crystal	space group	functional	result	expt.
ScCoSn	P6̄2m, No. 189	r²SCAN	density 7.04 g cm⁻³; energy relative to competing phases 41 meV/atom; cohesive energy 4.44 eV atom⁻¹; electronic density of states at the Fermi level N(E_F) 0.40 per eV per atom	-
NaGaSi₃As₂	R3m, No. 160	r²SCAN	density 3.54 g cm⁻³; energy relative to competing phases 43 meV/atom; cohesive energy 3.64 eV atom⁻¹	-
Ba₄SrFeSb₂O₁₂	I4/mmm, No. 139	r²SCAN+U	density 6.41 g cm⁻³; energy relative to competing phases 34 meV/atom	-
HfTi3N5	C2/m	r²SCAN	density 7.11 g cm⁻³; energy relative to competing phases 7 meV/atom; cohesive energy 6.74 eV atom⁻¹; electronic density of states at the Fermi level N(E_F) 0.23 per eV per atom	-
TlGaAl₂As₄	I4̄, No. 82	r²SCAN+rVV10	density 5.38 g cm⁻³; energy relative to competing phases 43 meV/atom; cohesive energy 3.52 eV atom⁻¹	-
SrCoSiH	P4/nmm, No. 129	r²SCAN	density 4.38 g cm⁻³; cohesive energy 3.88 eV atom⁻¹; electronic density of states at the Fermi level N(E_F) 0.277 per eV per atom	-
Ti₃Pd₂CuO	Fd3̄m, No. 227	r²SCAN	density 7.75 g cm⁻³; energy relative to competing phases 75 meV/atom; cohesive energy 5.23 eV atom⁻¹; electronic density of states at the Fermi level N(E_F) 0.75 per eV per atom	-
Sb₈O₈BrCl₃F₄	P1, No. 1	r²SCAN+rVV10	density 4.91 g cm⁻³	-
DySb₂AsSe₆	P2₁/m, No. 11	r²SCAN+rVV10	density 6.03 g cm⁻³; energy relative to competing phases 38 meV/atom	-
Al2TiO5	P-1	r²SCAN	density 3.72 g cm⁻³; energy relative to competing phases 62 meV/atom; cohesive energy 6.51 eV atom⁻¹	Al2TiO5 (Cmcm): density = 3.68 g/cm³ (theoretical full density)
BiVO₄ (bismuth vanadate)	C2, No. 5	r²SCAN	density 5.80 g cm⁻³; energy relative to competing phases 51 meV/atom; cohesive energy 5.12 eV atom⁻¹	BiVO4 (pucherite, Pbcn): density = 6.57 g/cm³ (calculated from X-ray cell)
Cu₃VO₄ (copper(I) vanadate)	I4̄2m, No. 121	r²SCAN	density 5.53 g cm⁻³; energy relative to competing phases 53 meV/atom; cohesive energy 4.81 eV atom⁻¹	-
RhTiTaO₆	P4₂nm, No. 102	r²SCAN+U	density 7.20 g cm⁻³; energy relative to competing phases 15 meV/atom	-
BaN₄	Pnma, No. 62	r²SCAN	density 3.44 g cm⁻³; energy relative to competing phases 90 meV/atom; cohesive energy 4.56 eV atom⁻¹; electronic density of states at the Fermi level N(E_F) 0.26 per eV per atom	-
La2Ge2Te	R-3m	r²SCAN+rVV10	density 6.56 g cm⁻³; energy relative to competing phases -8 meV/atom; cohesive energy 5.07 eV atom⁻¹; electronic density of states at the Fermi level N(E_F) 0.41 per eV per atom	-
pyrochlore yttrium pyrogermanate	Fd3̄m, No. 227	r²SCAN	density 5.93 g cm⁻³; energy relative to competing phases -48 meV/atom; cohesive energy 6.12 eV atom⁻¹	-